DFT results

According to RPBE at r²SCAN's lattice, the Si_Al–V_Al center in w-AlN (charge 0, C1 symmetry, local vibrational mode: the only one, mainly a stretch of N-Si) has a vibrational frequency in the harmonic approximation of 954 cm^-1.
At the rev-vdW-DF2 level, the band of the symmetric C-H stretch of CH3 bonded to O (2 modes per cell) at the reacting site after the step N-H* + Si(nPr)(OMe)3 → N-Si(nPr)(OMe)2* + MeOH on β-Si3N4(0001) surface terminated with 6.0 NH2 and 6.0 NH per nm² (1.5 nm² cell) (remark: such values missed their lab check in r2SCAN+rVV10; the product may have lower forms) shows an intensity-weighted band center in the harmonic approximation of 2901 cm^-1.
At the GGA-PBEsol level, the band of the O-H stretch of weakly hydrogen-bonded OH bonded to Si (the higher in wavenumber of 2 such; 2 modes per cell) at the reacting site before the step O-H* + SiMe3(OEt) → O-SiMe2(OEt)* + CH4 on (101)-oriented alpha-cristobalite SiO2 with 4.9 Q3 Si-OH surface sites per nm² (1.6 nm² cell) (remark: such values missed their lab check in r2SCAN+rVV10) shows an intensity-weighted band center in the harmonic approximation of 3589 cm^-1.
According to RPBE at r²SCAN's lattice, the O_N–F_i center in hexagonal GaN (charge 0, Cs symmetry, local vibrational mode: the 3rd highest of 5, mainly a stretch of Ga-F, in a phonon gap) (remark: its lab check passed, but had no case like this) has a vibrational wavenumber in the harmonic approximation using a cell with 72 sites and a single k point of 431 cm^-1.
According to rev-vdW-DF2, the band of the rock of GeH3 bonded to Ge (2 modes per cell) at the reacting site after the step Ge2H6(g) → Ge2H5* + H* (at the two atoms of one dimer (bare Si and bare Si)) on otherwise H-terminated Si(001)-2×1 (2.4 nm² cell) (remark: the product may have lower forms) has an intensity-weighted band center in the harmonic approximation of 441 cm^-1.
At the rev-vdW-DF2 level, the band of the umbrella of CH3 bonded to N (one mode per cell) at the reacting site after the step NMe2* → NMe* + CH3* (earlier: NMe2 is adsorbed alone) on bare Mo(110) (1.1 nm² cell) (remark: such values missed their lab check in r2SCAN+rVV10; the product may have lower forms) shows a vibrational frequency in the harmonic approximation of 1377 cm^-1.
At the GGA-PBEsol level, the band of the N-C stretch of CH2 bonded to C and N (mixed with the N-C stretch of CH3 bonded to N; the higher in wavenumber of 2 such; one mode per cell) at the reacting site after the step Ge-H* + Hf(NEtMe)4 → Ge-NEtMe* + HfH(NEtMe)3 on Ge(100)-(2×1), with one H on each dimer atom (1.3 nm² cell) (remark: the product may have lower forms) shows a vibrational frequency in the harmonic approximation of 1181 cm^-1.
At the GGA-PBEsol level, the band of the bend of OH bonded to two Hf (the higher in wavenumber of 2 such; 2 modes per cell) at the reacting site before the step O-H* + Si(nPr)Cl3 → O-Si(nPr)Cl2* + HCl on hydroxylated m-HfO2(-111) with 2.3 terminal and 2.3 bridging OH groups per nm² (1.3 nm² cell) (remark: such values missed their lab check in r2SCAN+rVV10) shows an intensity-weighted band center in the harmonic approximation of 1139 cm^-1.